First-principles data

NaLa2AgTe4 (P2/m); B3LYP; mean atomic volume 35.2 Å³/atom
tetragonal Cu$_{4}$NiPd (#123); HSEsol+SOC; electronic density of states near the Fermi level (within about 0.2 eV) 0.291 states/eV per atom
LaRh2SiAs (I4mm); GGA-PBEsol; product of resistivity and electron mean free path in the ab plane 17.59 10⁻¹⁶ Ω m²; ρλ product along [001] 12.09 10⁻¹⁶ Ω m²; isotropic Poisson ratio (VRH) 0.266; isotropic aggregate V$_{P}$ 5.404 km s⁻¹; transverse elastic wave velocity in the polycrystal 3.051 km s⁻¹; Debye temperature from elastic constants 389.4 K
SrNiAu2 (R3m); LDA (remark: doubtful: it includes the strain energy of another functional's geometry); heat of formation -0.32 eV atom⁻¹
NiAgAl4 (P4/mmm); GGA-PBEsol; electronic density of states near the Fermi level (within about 0.2 eV) 0.361 states/eV per atom
In3AlAs2Sb2 (P3m1), -1% uniaxial strain along [0001]; GGA-PBEsol; computed electronic band gap 0.00 eV
LiAuH2 (R-3m); SCAN; conduction-band effective mass 0.09 mₑ
triclinic Au$_{2}$InSScSe$_{3}$ (#1); r²SCAN; total (electronic + ionic) dielectric constant 16.0
Fe2NiPb (F-43m); PET-OMat-S (machine-learned potential); heat of formation 0.34 eV atom⁻¹
orthorhombic CN$_{3}$Nb$_{2}$Zr$_{2}$ (#65); r²SCAN; mean atomic volume 11.6 Å³/atom
orthorhombic F$_{2}$HNa$_{3}$ (#71), [001] axis strained uniaxially by +0.8%; r²SCAN; lowest optical phonon frequency at Γ (imaginary shown as negative) 156.7 1/cm; ε$_{∞}$ (isotropic average) 2.090; directionally averaged long-wavelength refractive index 1.446
orthorhombic scandium monogermanide (#63), +1.5% shear deformation between [001] and [100]; HISS (remark: without LO-TO splitting); maximum zone-center phonon frequency (no LO-TO splitting) 282 1/cm
orthorhombic strontium peroxide (#63), [001] axis strained uniaxially by +0.75%; GGA-PBEsol; E$_{strain}$ 0.443 meV atom⁻¹; uniaxial tensile stress (negative in compression) 1.102 GPa
orthorhombic InPd$_{3}$Sn$_{2}$ (#65); HISS; mean atomic volume 20.1 Å³/atom
tetragonal HgTi (#123); HSE06; spin polarization P close to the Fermi level 20.44 %; largest local spin magnetic moment μ$_{spin}$ 0.929 Bohr magnetons
orthorhombic CuRh$_{2}$Si (#71); PBEsol+DMFT; largest local d moment surviving at long times in the paramagnet 0.034 Bohr magnetons; largest instantaneous d-shell magnetic moment 1.156 Bohr magnetons; quasiparticle mass renormalisation 1.110
AuCu (R-3m); GGA-PBEsol; bulk resistivity at room temperature 3.2 μΩ cm [experimental value: AuCu (Fm-3m): resistivity = 14 μΩ cm (atomically disordered)]
K2HSBr (P21/m); LDA; hole eff. mass (directional harmonic avg.) 1.404 mₑ
orthorhombic AuCuO$_{4}$Rb$_{2}$ (#38); GGA-PBEsol; heat of formation -0.92 eV atom⁻¹
tetragonal AuPdZn (#107), +0.75% biaxial strain parallel to (001); r2SCAN+SOC; computed electronic band gap 0.00 eV
RbNaTl2Si2 (P4mm); HSE06; computed electronic band gap 0.00 eV
orthorhombic Mn$_{2}$TaTi$_{4}$V$_{3}$ (#38), [100] axis strained uniaxially by +3%; HSE03+SOC; computed electronic band gap 0.00 eV
rhombohedral Br$_{2}$ClK (#166); mTASK (remark: doubtful); hole eff. mass (directional harmonic avg.) 2.690 mₑ
tetragonal Al$_{3}$NP$_{2}$ (#119); LDA (remark: without LO-TO splitting); maximum zone-center phonon frequency (no LO-TO splitting) 544 1/cm